DFT results

Task: estimate the r2SCAN+rVV10 result for a hexagonal Zr<sub>5</sub>Al<sub>3</sub>C(10-10)/orthorhombic NiFe<sub>2</sub>O<sub>4</sub>(100) [spinel (110)] junction.
Answer: shortest interatomic distance across the interface 1.81 Å and interface dipole barrier -0.40 eV

Task: estimate the r2SCAN+rVV10 result for P6/mmm TiB2(10-11) on Pnma GeS(100).
Answer: shortest interatomic distance across the interface 1.83 Å and interface dipole barrier 0.14 eV

Task: estimate the r2SCAN+rVV10 result for an α-Ti<sub>3</sub>AlC<sub>2</sub>(0001)/zircon-type HfSiO<sub>4</sub>(101) junction.
Answer: shortest interatomic distance across the interface 2.06 Å and interface dipole barrier 2.53 eV

Q: What does r2SCAN+rVV10 give for a WC-type MoP(10-10)/cubic MgS(100) junction?
A: The shortest interatomic distance across the interface is 2.23 Å and the interface dipole barrier is 1.35 eV.

Task: estimate the r2SCAN+rVV10 result for a CsCl-type TbZn(100)/rhombohedral ZnCO<sub>3</sub>(10-14) junction.
Answer: shortest interatomic distance across the interface 2.25 Å and interface dipole barrier -0.63 eV

Task: estimate the r2SCAN+rVV10 result for a cubic LaZn(111)/orthorhombic AlGaN<sub>2</sub>(010) [wurtzite (10-10)] junction.
Answer: shortest interatomic distance across the interface 2.29 Å and interface dipole barrier -1.04 eV

Task: estimate the r2SCAN+rVV10 result for a trigonal Sb<sub>2</sub>Te(0001)/tetragonal CuGaTe<sub>2</sub>(110) junction.
Answer: shortest interatomic distance across the interface 2.87 Å and interface dipole barrier -0.47 eV

Task: estimate the r2SCAN+rVV10 result for a pyrochlore Bi<sub>2</sub>Ru<sub>2</sub>O<sub>7</sub>(111)/cubic GeTe(111) junction.
Answer: shortest interatomic distance across the interface 1.86 Å and interface dipole barrier 0.31 eV

Task: estimate the r2SCAN+rVV10 result for Fm-3m Au(110) on Ima2 Ba2In2O5(100).
Answer: shortest interatomic distance across the interface 2.08 Å and interface dipole barrier -0.05 eV

Q: What does r2SCAN+rVV10 give for Pnma SrRuO3(010) on P4mm BaTiO3(100)?
A: The shortest interatomic distance across the interface is 1.91 Å and the interface dipole barrier is -2.89 eV.

Q: What does r2SCAN+rVV10 give for a cubic CuI(100)/chalcopyrite MgGeAs<sub>2</sub>(001) junction?
A: The shortest interatomic distance across the interface is 2.30 Å.

Task: estimate the r2SCAN+rVV10 result for a L12 ScRh<sub>3</sub>(100)/rhombohedral RbTmS<sub>2</sub>(10-11) junction.
Answer: shortest interatomic distance across the interface 2.27 Å and interface dipole barrier 2.07 eV

Q: What does r2SCAN+rVV10 give for a L10 NbIr(101)/trigonal HfSe<sub>2</sub>(0001) junction?
A: The shortest interatomic distance across the interface is 2.52 Å and the interface dipole barrier is -0.64 eV.

Q: What does r2SCAN+rVV10 give for a cubic HfN(100)/hexagonal WSe<sub>2</sub>(0001) junction?
A: The shortest interatomic distance across the interface is 2.95 Å and the interface dipole barrier is -1.85 eV.

Q: What does r2SCAN+rVV10 give for a NaCl-type ThSe(100)/tetragonal BaZrN<sub>2</sub>(001) junction?
A: The shortest interatomic distance across the interface is 2.42 Å and the interface dipole barrier is 2.49 eV.

Task: estimate the r2SCAN+rVV10 result for a hexagonal La(0001)/tetragonal HgCdTe<sub>2</sub>(112) [zincblende (110)] junction.
Answer: shortest interatomic distance across the interface 3.04 Å and interface dipole barrier -0.86 eV

Q: What does r2SCAN+rVV10 give for a cubic ScPt<sub>3</sub>(110)/orthorhombic Sr<sub>2</sub>Nb<sub>2</sub>O<sub>7</sub>(010) junction?
A: The shortest interatomic distance across the interface is 2.06 Å and the interface dipole barrier is -0.17 eV.

Task: estimate the r2SCAN+rVV10 result for a fcc Rh(100)/orthorhombic SrSnO<sub>3</sub>(010) junction.
Answer: shortest interatomic distance across the interface 2.12 Å and interface dipole barrier 0.62 eV

Q: What does r2SCAN+rVV10 give for a cubic CoSi<sub>2</sub>(110)/cubic InAs(110) junction?
A: The shortest interatomic distance across the interface is 2.37 Å and the interface dipole barrier is 0.47 eV.

Task: estimate the r2SCAN+rVV10 result for Fm-3m Ni(100) on Fm-3m CsH(100).
Answer: shortest interatomic distance across the interface 1.65 Å and interface dipole barrier 4.53 eV

Q: What does r2SCAN+rVV10 give for a cubic AuZn(110)/chalcopyrite AgGaTe<sub>2</sub>(110) junction?
A: The shortest interatomic distance across the interface is 2.52 Å and the interface dipole barrier is 0.29 eV.

Task: estimate the r2SCAN+rVV10 result for Fm-3m Co2FeAl(111) on P-3m1 La2O2S(0001).
Answer: shortest interatomic distance across the interface 1.84 Å and interface dipole barrier 1.91 eV

Task: estimate the r2SCAN+rVV10 result for a cubic LaB<sub>6</sub>(111)/trigonal SnS<sub>2</sub>(0001) junction.
Answer: shortest interatomic distance across the interface 2.01 Å and interface dipole barrier -1.23 eV

Task: estimate the r2SCAN+rVV10 result for P21/c MoO2(010) on R-3c Al2O3(0001).
Answer: shortest interatomic distance across the interface 1.86 Å and interface dipole barrier 0.17 eV